Simulation summary

Within r2SCAN+D3(BJ), Au_Ge in chalcopyrite ZnGeP2 (1 of 8 replaced) (remark: doubtful) is found to have a substitution energy of 2.1 eV.